First-principles data

[r2SCAN meta-GGA] a-InGaZnO (In:Ga:Zn = 1:3:2), Ga atom (bonded to 4 O; 3.43 Å from the defect) at an O vacancy (charge +2; the missing O was bonded to 2 Ga and 1 Zn; nearest metals Ga at 2.3 Å, Zn at 2.7 Å, Ga at 3.2 Å, Ga at 3.4 Å and Zn at 3.5 Å) (remark: not checked against measurements; a learned potential made the glass; without the cell's charged background, about 0.2 eV higher per unit of positive charge; with the core hole its sign may differ): initial-state contribution to the Ga 1s binding energy shift from the average over Ga atoms in the defect-free film = -0.04 eV, initial-state Ga 1s core-level shift (CLS) from the same atom's binding energy in the pristine structure = 0.05 eV
[r2SCAN + T-matrix and Boltzmann transport] cubic boron monoarsenide, point defect Al_i, q = +1, no scattering by free electrons or holes (remark: this method missed its lab check on dopants that give free carriers; rough, as its electronic state depends on the k-points): defect concentration for a 10% reduction in lattice thermal conductivity at 300 K = 2.9e+17 cm^-3, defect concentration for a 50% reduction in lattice thermal conductivity at 300 K = 3.2e+18 cm^-3
[LAK on r2SCAN geometries] amorphous In-Zn oxide (In:Zn = 2:1), O atom (bonded to 3 In and 1 Zn; 3.89 Å from the defect) at interstitial H (charge -1; as a hydroxyl; nearest metals In at 2.3 Å, Zn at 2.3 Å, In at 2.4 Å, In at 2.5 Å and In at 2.9 Å) (remark: such values missed their lab check; a learned potential made the glass; it may ionize in a larger cell; metals trap two of the electrons, and in HSE06 such forms are almost never as stable as charge +1; includes a lasting rearrangement of the glass): nuclear quadrupole coupling constant C_Q of ¹⁷O = 2.33 MHz
[ωB97M-V//ωB97X-D3(BJ)] gaseous PtOCl, name: chlorooxoplatinum (remark: not checked against measurements; a ground state's spin is unsure; spin-contaminated): vertical ionization potential = 10.54 eV, adiabatic ionization potential = 10.53 eV, electron affinity (vertical) = 3.03 eV, adiabatic EA = 3.57 eV